First-principles data

Pt-Ni-Al compound PtNiAl3 [P3m1], Ir substitutional on Pt, on 1 of 6 sublattice sites; optB88-vdW (remark: doubtful: it includes the strain energy of another functional's geometry); substitution energy: 0.25 eV
titanium niobium sulfide (TiNb3S8) [P-3m1]; r2SCAN+D3(BJ); density of states within about 0.4 eV of the Fermi level: 0.494 states/eV per atom; energy of mixing from TiS2 and NbS2 in the P-3m1 structure: 1.449 meV/atom
tungsten nitride (W2N3), S substitutional on N (3-fold site) in a sheet, on 1 of 21 sublattice sites; HISS; density of states within about 0.4 eV of the Fermi level: 0.199 states/eV per atom
Sc-Pt-In compound Sc4PtIn3 [P4/mmm]; MACE-MPA-0 (machine-learned potential); formation energy: -0.64 eV/atom